Ga4CdMgO8 (space group F-43m) / AM05 (remark: doubtful) / hole mass (harmonic mean over directions): 3.175 m_e
GeSiO4 (space group P-6m2) / PBEsol (remark: doubtful) / hole mass (harmonic mean over directions): 1.827 m_e
MnHfSr2O6 (space group I4/m) / PBEsol (remark: doubtful) / hole mass (harmonic mean over directions): 2.962 m_e
4H-SiC (space group P63mc), (0001) in-plane biaxial strain of -0.8% / GLLB-SC / hole mass (harmonic mean over directions): 0.829 m_e; vs measured: unstrained SiC (4H, P63mc): hole mass = 1 m_e (300 K)